Simulation summary

compound  system  functional  remark  adsorption energy difference from the bare surface (positive if weaker) [eV]
CH3O on Ru(10-15) precovered with C6H10 (2,3-dimethylbutadiene) at 1.2 per nm²  1.69 nm² cell, dmbd: 2,3-dimethylbutadiene  optB88-vdW//rev-vdW-DF2  the same calculation in rev-vdW-DF2 missed its lab check on clean surfaces; the clean surface's cell may differ in width  -0.05
MoO2Cl2 on Mo(321) with 5.4 preadsorbed Si atoms per nm²  1.11 nm² cell  r2SCAN+rVV10//rev-vdW-DF2  the same calculation in rev-vdW-DF2 missed its lab check on clean surfaces; it may split as it lands; an adsorbed state may be short-lived  2.46
Rh(CH2CHCH2)3 on Rh(211) with 2.2 preadsorbed CH2CHCH2 per nm²  1.78 nm² cell  RPBE//rev-vdW-DF2  the same calculation in rev-vdW-DF2 missed its lab check on clean surfaces; an adsorbed state may be short-lived; it may split as it lands  3.47
Al(CH3)2Cl adsorbate on the IrAl(110) slab with mixed Al–Ir termination and a pre-existing adlayer of 7.8 CH3 units per nm²  1.02 nm² cell  r2SCAN+rVV10//rev-vdW-DF2  the same calculation in rev-vdW-DF2 missed its lab check on clean surfaces; it binds differently on the clean surface  1.44